Calculated properties

Calculations on EuN4PZn2 (I-42m) with hybrid DFT (HSE06) yield a theoretical minimum vertical gap between the valence and conduction bands of 0.96 eV.